Computed values

Q: What does PBEsol give for the (010) surface of BiAlTe3 in P21/m (16.6 Å film)?
A: The electron affinity is 4.2 eV.

Q: What does HSE06 give for the (100) surface of NaO in Immm (12.5 Å film)?
A: The surface energy per unit area is 0.6 J/m².

Task: estimate the HSE06 result for As$_{\mathrm{Ge}}$ (site 1 of 2) in Ge2 Mg1 Rh2 Sr1 in P4mm, no. 99 (1 in 8) (remark: doubtful: it includes the strain energy of another functional's geometry).
Answer: energy of substitution -0.2 eV

Q: What does PBEsol give for Sn$_{\mathrm{Si}}$ (site 1 of 2) in two-layer pseudowollastonite (monocalcium silicate) (1 in 6)?
A: The energy of substitution is 5.4 eV.

Task: estimate the vdW-DF2 result for Pd$_{\mathrm{Rh}}$ (next to 4 Mg and 4 Y) in Mg1 Rh3 Y2 in P$\bar{3}$m1, no. 164 (1 in 18).
Answer: density of states within about 0.4 eV of the Fermi energy 0.363 states/eV per atom

Q: What does PET-OMat-S (machine-learned potential) give for P substituting for Se in CdZn7S7Se in P3m1 (1 in 4)?
A: The energy of substitution is 1.5 eV.

Task: estimate the LDA result for F substituting for O (site 1 of 2) in MgBi2O6 in P42/mnm (1 in 24) (remark: doubtful: it includes the strain energy of another functional's geometry).
Answer: energy of substitution -1.9 eV

Task: estimate the PBEsol result for a thin film exposing the (001) face of Al2 Co1 Hf1 (about 13 Å thick (on the ordered crystal's own axes)).
Answer: density of states within about 0.2 eV of the Fermi energy 0.453 states/eV per atom

Task: estimate the rev-vdW-DF2 result for a (10$\bar{1}$0)-oriented surface of Al1 Ga2 Pt2 in P$\bar{3}$m1, no. 164 (11.0 Å film).
Answer: density of states within about 0.2 eV of the Fermi energy 0.336 states/eV per atom

Q: What does r²SCAN give for I$_{\mathrm{Te}}$ (site 1 of 2) in Bi1 In4 Te3 in I4/mmm, no. 139 (1 in 12)?
A: The energy of substitution is 0.0 eV.

Task: estimate the optB88-vdW result for a (010)-oriented surface of Bi1 Sb1 Sc2 in Pbcm, no. 57 (10.8 Å film).
Answer: WF 4.6 eV

Task: estimate the r²SCAN result for RbAg2PS2Se2 in C2.
Answer: calculated width of the largest electronic gap close to E$_{F}$ 1.316 eV and calculated energy separation between the highest filled and lowest empty states 1.316 eV

Task: estimate the PBEsol result for Cu1 Ga1 O6 Si1 Sn1 in R3, no. 146.
Answer: density of states within about 0.4 eV of the Fermi energy 0.451 states/eV per atom and mixing energy relative to CuGaSn$_{2}$O$_{6}$ and CuGaSi$_{2}$O$_{6}$ in the R3 structure -1.773 meV per atom

Q: What does HSE12 give for a (001)-oriented surface of KAsF$_{6}$ (potassium hexafluoroarsenate(V)) in C2/m, no. 12 (12.6 Å film)?
A: The ionization energy is 11.8 eV.

Task: estimate the HSEsol result for Cd3 S1 Se2 in P6$_{3}$mc, no. 186.
Answer: calculated minimum direct band gap 1.484 eV

Task: estimate the LDA result for HfAgZn in P-6m2.
Answer: density of states within about 0.2 eV of the Fermi energy 0.559 states/eV per atom and Fermi velocity averaged over the Fermi surface 4.955 10⁵ m/s

Task: estimate the PBEsol result for As3 Cd2 Cs1 Mg2 in P$\bar{4}$m2, no. 115.
Answer: calculated width of the largest electronic gap close to E$_{F}$ 0.729 eV and calculated energy separation between the highest filled and lowest empty states 0.729 eV

Task: estimate the LDA result for RhSn2 in I4/mcm.
Answer: calculated energy band gap 0.0 eV
Measurements on it find a band gap of 0 eV (C16, a metal, no gap).

Q: What does r²SCAN give for a (11$\bar{2}$0)-oriented surface of ordered Mg$_{0.4}$Cd$_{0.6}$S$_{0.6}$Se$_{0.4}$ in R3m, no. 160 (6.2 Å film)?
A: The electron affinity is 3.6 eV.

Task: estimate the r2SCAN+rVV10+SOC result for LaYPo2 in P4/mmm.
Answer: atomic volume 34 Å3/atom

Task: estimate the PBEsol+DMFT result for In3 Ru2 Sc3 in P31m, no. 157.
Answer: largest screened d-shell local moment in the paramagnetic phase 0.099 μ_B and largest instantaneous d-shell moment m$_{inst}$ 1.467 μ_B

Q: What does PBEsol give for a neutral Ir interstitial in Mg2IrInO6 in R3 (40-atom cell, from the pure elements) (remark: not the ground state)?
A: The ΔE$_{f}$ is 1.9 eV.

Q: What does DD-r2SCANH give for a neutral In-on-P antisite (site 1 of 3) in In5AlP4Sb2 in Pmm2 (24-atom cell) (remark: doubtful)?
A: The net spin magnetic moment per cell is 0.000 μ_B.

Task: estimate the r²SCAN result for Mg2 Ni2 Sc3 in Cmmm, no. 65.
Answer: density of states within about 0.2 eV of the Fermi energy 0.671 states/eV per atom, electron spin polarization in an energy window around E$_{F}$ 5.96 % and maximum local spin moment 0.343 μ_B